First-principles data

wz-MgO with 8 Be in place of Mg in 16 formula units (lowest in energy of the arrangements tried, cell shape and volume relaxed) was studied in LDA (remark: not checked against measurements; the rock-salt cell is probably only metastable; the rock-salt cell is far from its ideal form; the wurtzite cell's phonons weren't tested), where its polymorph energy relative to rock salt equals -139.3 meV per formula unit.